First-principles data

SrCa$_{2}$P$_{2}$O$_{8}$ (R$\bar{3}$m, rhombohedral), +3.6% uniaxial strain along [0001], other dimensions held | GGA-PBEsol | effective mass of electrons 1.45 m₀
Si$_{2}$CO$_{6}$ (C2, monoclinic), +2.4% uniaxial strain along [010], other dimensions held | DFT-LDA | effective mass of electrons 0.55 m₀
CdMgSSe (P3m1, trigonal), +1.2% uniaxial strain along [11-20] | GLLB-SC | effective mass of electrons 0.21 m₀
Pb2HfTiO6 (P4mm) | GGA-PBEsol (remark: doubtful) | effective mass of electrons 0.94 m₀